Simulation summary

[r2SCAN+rVV10] short-circuited Mo(110)/Pca2_1-Hf0.5Zr0.5O2(001)/Mo(110) heterostructure, 8 cation planes, ordered cation sublattice, film's in-plane lattice imposed on bcc Mo, abrupt monodomain model, top interface with Al on all outermost cation sites and a deficit of 1/2 O per such site, P (from cubic fluorite) pointing toward the bottom interface (remark: the same calculation in HSE06 missed its lab check): n-type SBH (polarization away from the interface) = 2.69 eV, Φn (P pointing toward the interface) = 1.47 eV, hole injection barrier at the electrode from which the polarization points away = 1.91 eV, φBp at the interface where P points from the film into the electrode = 3.13 eV
[RPBE on r2SCAN+rVV10 geometries] a shorted capacitor of polar (Pca21) Hf0.5Zr0.5O2 (111) between Ru(0001) electrodes, 6 cation planes thick, ordered alloy, hcp Ru strained to fit the film, abrupt single-domain model, polarization counted from cubic fluorite, with Nb in place of all the outermost cations and 1/2 O added for each outermost cation at its top interface, polarized away from the top interface (remark: the same calculation in HSE06 missed its lab check): n-type SBH (polarization away from the interface) = 1.28 eV, Φn (P pointing toward the interface) = 1.83 eV, hole injection barrier at the electrode from which the polarization points away = 2.83 eV, φBp at the interface where P points from the film into the electrode = 2.29 eV
[spin-polarized r2SCAN+rVV10 on geometries relaxed without spin] ferroelectric o-phase (Pca21) Hf0.5Zr0.5O2 (001) layer between two grounded Ti-terminated TiN (111) contacts, t = 8 cation layers, ordered alloy, B1 TiN strain-matched to the film, abrupt monodomain model, P = 0 for cubic fluorite, 1/2 excess O per outermost cation at the top interface, P pointing from bottom to top (remark: the same calculation in HSE06 missed its lab check): n-type SBH (polarization away from the interface) = 0.85 eV, Φn (P pointing toward the interface) = 0.44 eV, hole injection barrier at the electrode from which the polarization points away = 3.76 eV, φBp at the interface where P points from the film into the electrode = 4.17 eV
[PBEsol on r2SCAN+rVV10 geometries] a shorted capacitor of wurtzite Al0.67Sc0.33N (0001) between Al(111) electrodes, 8 cation planes thick, ordered alloy with zigzag chains of the rarer cation, fcc Al strained to fit the film, abrupt single-domain model, with 2/3 N added for each outermost cation at its top interface, polarized toward the top interface (remark: the same calculation in HSE06 missed its lab check; an electrode reconstructed): n-type SBH (polarization away from the interface) = 0.71 eV, Φn (P pointing toward the interface) = 0.72 eV, hole injection barrier at the electrode from which the polarization points away = 2.16 eV, φBp at the interface where P points from the film into the electrode = 2.15 eV